First-principles data

[PBEsol] BaAu2InBi (space group I-4m2), Cd substituting for In, 1 in 5: energy of substitution = 0.2 eV
[rev-vdW-DF2] monoclinic Se2 Te4 V3 (space group Cm, #8): atomic volume = 23 Å³ per atom